Q: What does r2SCAN meta-GGA give for intermetallic V2CrGa [P4/mmm] (remark: With all its spins parallel, the crystal lies 36 meV per spin above this order in r2SCAN, which is far less than in the model. So its spins don't follow the model, and none of these values can be relied on)?
A: The average on-site plus induced spin moment μs per V is 1.81 Bohr magnetons and the average on-site plus induced spin moment μs per Cr is 1.51 Bohr magnetons.

Q: What does r2SCAN meta-GGA give for bcc chromium (remark: With all its spins parallel, the crystal lies 260 meV per spin above this order in r2SCAN, which is far less than in the model. So its spins don't follow the model, and none of these values can be relied on; may be wrong, to judge by measurements)?
A: The average on-site plus induced spin moment μs per Cr is 2.64 Bohr magnetons.